Calculated properties

Formula  Symmetry  System  Method  Remark  Result
a single Bi adatom at an A step (with a square microfacet) of Ag(111)  -  -  transition-state theory on RPBE with r2SCAN+rVV10's prefactor  the same calculation in r2SCAN+rVV10 missed its lab check on barriers; only a scale, as the barrier is under 3 kT  intralayer hop rate per path on the terrace, 25 °C 1.6e+11 s⁻¹; intralayer hop rate per path on the terrace, 100 °C 2.5e+11 s⁻¹; intralayer hop rate per path on the terrace, 250 °C 4e+11 s⁻¹; intralayer hop rate per path on the terrace, 400 °C 5.2e+11 s⁻¹
zinc blende GaN with Sr on 12.5% of the cation sites and Zr on 12.5% of the cation sites  -  stress-free, one quasi-random Ga36Sr6Zr6N48 cell  r2SCAN+rVV10  -  effective coordination number of Ga 3.9; average bond length of Ga 1.967 Å; effective coordination number of Zr 3.9; average bond length of Zr 2.065 Å; effective coordination number of Sr 4.0; average bond length of Sr 2.400 Å
alpha-quartz silicon dioxide  P3$_2$21  $\mathrm{Tc_{Si}}$ center, charge +1, spin 1, about C2 symmetry, nucleus: O with 1 Si at 1.67 Å and 1 Tc at 1.80 Å, 1.8 Å from the atom with the most spin, mean of 2 alike  DFT-HSE06  -  ¹⁷O HFC principal value A$_{ii}$ (lowest in magnitude) 7.43 MHz; ¹⁷O A-tensor eigenvalue of intermediate magnitude -10.3 MHz; ¹⁷O A-tensor eigenvalue of largest magnitude -18.4 MHz; A$_{iso}$^core(¹⁷O) 9.91 MHz
isolated Pt atom on suspended defect-free single-layer 2H-WSe$_2$, strained 6% biaxially in tension  -  at the site where it adsorbs  r2SCAN+rVV10  -  Bader charge of Pt -0.51 e; atomic moment of platinum by Hirshfeld analysis 0.00 Bohr magnetons; net magnetic moment (spin) 0.0 Bohr magnetons; d$_{min}$(Pt–W) 2.35 Å; d$_{min}$(Pt–Se) 2.46 Å
a Si dangling bond (backed by two Si and one Ge) near the interface of SiO2 on Si0.5Ge0.5(001) strained to Si  -  0.8 Å into the Si0.5Ge0.5 from interface 2, total charge 0, reaction: Si-H + H2O → Si-OH + H2  DFT-r2SCAN  one path at one site in one model; only H's modes are counted; not checked against measurements  zero-point vibrational energy (ZPVE) correction to the forward barrier height, with H -0.141 eV; ZPE correction to the forward barrier (D) -0.100 eV; ZPE correction to the reverse activation energy (H) -0.029 eV; zero-point contribution to the barrier of the back reaction with deuterium -0.020 eV; ZPE correction to the reaction energy (H) -0.112 eV; reaction-energy shift from zero-point motion for ²H -0.079 eV
AlOs  Pm-3m  Zn diffusion by exchange with a vacancy, Al-site substitutional–vacancy pair, vacancy also on the Al site  optB86b-vdW on r2SCAN geometries  not checked against measurements; in the lowest pair an atom of Os has filled the Al vacancy and left its own site empty  impurity–vacancy binding energy (positive if attractive) 0.24 eV
HfO$_2$/SiO$_2$/strained-Si$_{0.5}$Ge$_{0.5}$(001) stack (Si in-plane lattice parameter)  -  O atom (bonded to 2 Si at 1.62 to 1.69 Å with an angle of 141°; 3.4 Å from the defect's centre; 1.0 Å into the amorphous SiO2 from the Si0.5Ge0.5/SiO2 interface at the channel's upper face) at a Si dangling bond (backed by two Si and one Ge) (charge -1; 0.2 Å into the Si0.5Ge0.5 from the Si0.5Ge0.5/SiO2 interface at the channel's upper face) in a stack  PBEsol ΔSCF on HSE06 geometries  atoms' shifts narrowly missed their lab check; one small model of the interface; the alloy is an ordered stand-in  O 1s binding energy shift with respect to the same atom without the defect -0.41 eV; O 1s core-level shift in the initial-state approximation, with respect to the same atom in the absence of the defect -0.43 eV; final-state (screening) contribution to the O 1s binding energy shift relative to the same atom in the defect-free structure 0.02 eV
gas-phase ligand exchange MoH2(EtCp)2 + AlH3 → MoH3(EtCp) + AlH2(EtCp)  -  -  transition-state theory with Eckart tunneling on ωB97M-V//ωB97X-D3(BJ)  not checked against measurements; in ωB97M-V at 300 °C it's limited by the products' separation, so only an upper bound; needs a change of spin, so may be far slower  log10 reaction probability per collision (100 °C, triplet channel, high-pressure limit) -28.3; log10 reaction probability per collision (200 °C, triplet channel, high-pressure limit) -21.3; log10 reaction probability per collision (300 °C, triplet channel, high-pressure limit) -16.7; log10 reaction probability per collision (400 °C, triplet channel, high-pressure limit) -13.5
Hf$_{0.5}$Zr$_{0.5}$O$_2$:Ga (12.5 cat%) in the monoclinic P21/c phase with compensating V_O on 3.12% of sites  -  on a (001) polar-phase template at +2% epitaxial strain, in its own energetically favored orientation, one Hf$_{14}$Zr$_{14}$Ga$_4$O$_{62}$ quasirandom configuration  DFT-r2SCAN  not checked against measurements  computed energy gap (counting any defect levels) 4.21 eV
gas-phase protolysis Sc(acac)3 + HI → Sc(acac)2I + Hacac  -  Hacac: acetylacetone (enol), acac: acetylacetonate  PW6B95-D3(BJ)//ωB97X-D3(BJ)  the same calculation in ωB97M-V missed its lab check on transition metals' reaction enthalpies  ΔH$_{rxn}$ at 298 K 31.5 kJ/mol
MgZnO$_2$, Pmc2₁ phase, with 6.25% of Zn replaced by Al (1.3 × 10^21 cm^-3)  -  ordered alloy, neutral dopants in a periodic supercell, undoped r2SCAN lattice parameters, without SOC  HSE06 on r2SCAN geometries  this method missed its lab check  absorption-edge blueshift of the pristine host in the rigid-band approximation (RBA) at equivalent electron doping 1.117 eV; electron effective mass from the plasma frequency (undoped host, rigid bands, same n) 0.488 m_0; unscreened plasma energy of the undoped host in the rigid-band approximation at the same electron concentration 1.93 eV
reaction Pt(CH2CHCH2)2* → Pt(CH2CHCH2)* + CH2CHCH2* on Si-terminated PtSi(011) (axes b < a < c) precovered with 5.7 I per nm²  -  A = 1.58 nm²  harmonic transition-state theory on rev-vdW-DF2  this method missed its lab check on clean surfaces' barriers; the surface itself rearranges; the layer rearranges into a higher form than its reference, and a lower one may exist; an adsorbed state may be short-lived; may be too fast, as any rise to the separated fragments isn't counted  log10 of the forward rate constant in s⁻¹ at 200 °C 10.6; log10 of the forward rate constant in s⁻¹ at 300 °C 11.0; log10 of the forward rate constant in s⁻¹ at 400 °C 11.4
interfacial In dangling bond backed by two P and one O, with H added, in HfO$_2$ on In-terminated InP(001)  -  1.0 Å from interface 2 on the InP side, bottom cation-terminated InP(001) surface in contact with HfO$_2$  DFT-HSE06  one site in one model; a lower structure may be missing; a form with H as a separate proton is probably lower; not checked against measurements  H dissociation energy to an interstitial site 6.1 Å into InP, E$_F$ at E$_V$ of InP (positive if bound) -1.63 eV
gaseous ZrCl4(AsH3)  -  name: (arsine)tetrachlorozirconium  CCSD(T)//ωB97X-D3(BJ)  not checked against measurements  vertical ionization potential 10.49 eV; IE_ad 9.62 eV; vertical electron affinity 1.02 eV; electron affinity (adiabatic) 1.50 eV; VDE (anion) 1.90 eV
Ta(CH$_3$)$_3$ClF + HF → Ta(CH$_3$)$_3$F$_2$ + HCl (gas-phase protonolysis)  -  -  PBE0-D3(BJ)//ωB97X-D3(BJ)  the same calculation in ωB97M-V missed its lab check on transition metals' reaction enthalpies  ΔH$_{rxn}$ at 298 K -28.8 kJ/mol
rutile SnO$_2$(110), hydroxylated with 4.7 terminal OH/nm² and 4.7 bridging OH/nm²  -  reaction O-Sn(NMe2)3* + OH → O-Sn(NMe2)2(OH)* + NMe2 (ligand's substitution by a radical; following O-H* + Sn(NMe2)4 → O-Sn(NMe2)3* + HNMe2; the grafted Sn is bonded to one O and one OH of the surface), surface supercell of 1.29 nm²  r2SCAN+rVV10  sensitive to the slab's thickness; the starting surface has a lower form  formed Sn-O bond length in the final state (FS) 1.99 Å
diamond cubic Si  Fd-3m  In on Si's site next to Pt on Si's site, charge 0, spin 1/2, about Cs symmetry, nucleus: Si with 4 Si at 2.34 to 2.36 Å, 6.13 Å from the atom with the most spin, mean of 2 alike  DD-PBE0 on HSE06 geometries  the isotropic part lacks core polarization  A$_{iso}$(²⁹Si) -20.0 MHz; ²⁹Si dipolar hyperfine coupling T (A∥ = a$_{iso}$ + 2T) -4.65 MHz
N on O's site in amorphous In-Zn oxide (In:Zn = 5:1)  -  at an O site originally bonded to In at 2.04 Å, In at 2.07 Å, In at 2.11 Å, Fermi level at the conduction band minimum, against ½N2 and ½O2  DFT-r2SCAN  a learned potential made the glass; not checked against measurements, and a related check on crystals missed; one site in one model; includes a lasting rearrangement of the glass  formation energy in charge state -1 4.90 eV
aqueous conversion of [Ce(C3H6NO2)(H2O)6]²⁺ (distorted dodecahedral, doublet, ligand bound by 2 carboxyl O) to [Ce(C3H6NO2)(H2O)6]²⁺ (capped trigonal prismatic, doublet, ligand bound by 1 carboxyl O)  -  ligand, in any protonation state: β-alaninate  ωB97M-V/SMD//B3LYP-D4 with no outer waters  not checked against measurements  standard Gibbs free energy change at 25 °C 9.5 kJ/mol
4H-SiC  P63mc  Ca on Si's site, 4H polytype, charge -1, spin 1/2, on the quasi-cubic site of Si, about Cs symmetry, nucleus: Si with 4 C at 1.87 to 1.89 Å, 3.21 Å from the atom with the most spin  DFT-HSE06  -  spin-up minus spin-down electron count in the atom's Voronoi cell 0.000 electrons; atomic s spin population ρ$_s$ (PAW sphere) 0.001 electrons
praseodymium-doped HfO$_2$, antipolar orthorhombic phase (Pbca), 6.25% of cation sites doped, 1.56% of oxygen sites vacant as compensation  -  cell and ions relaxed to zero stress, single Hf$_{30}$Pr$_2$O$_{63}$ SQS cell  DFT-r2SCAN  not checked against measurements  E − E_Pca2_1 -9.9 meV per formula unit
hexagonal boron nitride  -  ($\mathrm{B_{N}}$ + $\mathrm{B_{N}}$) complex, at the measured lattice, charge 0, atom: N with 3 B at 1.39 to 1.42 Å, 2.5 Å from the defect  r2SCAN ΔSCF  such values missed their lab check  N 1s XPS chemical shift relative to the defect-free host -0.78 eV; N 1s BE shift due to initial-state effects, relative to the perfect lattice -0.76 eV; final-state contribution to the N 1s core-level shift relative to the perfect crystal -0.02 eV
pristine monoclinic HfO$_2$(001)  -  N atom (in C10H30N5Ta; bonded to 2 C and Ta; one of 3 alike) of reacted Ta(NMe2)5 (split into C8H24N4Ta (on Hf and O) and C2H6N (on Hf)), adsorption density 0.95 nm⁻²  PBEsol ΔSCF on r2SCAN+rVV10 geometries  not checked against measurements; the surface is metastable, as it has a lower form; includes a rearrangement of the slab; other products may be lower  nitrogen 1s core-level binding-energy shift relative to N bonded to 2 C and Ta in gaseous Ta[N(CH3)2]5, mean of 5 atoms of this kind 0.52 eV
gaseous Sb(NCO)3  -  name: tris(isocyanato)antimony  ωB97M-V without VV10//ωB97X-D3(BJ)  -  permanent electric dipole moment 3.94 D